Simulation summary

Calculations on a neutral Co atom interacting with a neutral Ge atom in vacuum (lowest electronic state found, spin-unrestricted) with scalar-relativistic r2SCAN yield an expectation value of S² (1.2 Å apart) of 0.76, an expectation value of S² (1.3 Å apart) of 0.76, an expectation value of S² (1.4 Å apart) of 0.76, an expectation value of S² (1.5 Å apart) of 0.81, an expectation value of S² (1.6 Å apart) of 0.86 and an expectation value of S² (1.8 Å apart) of 1.12.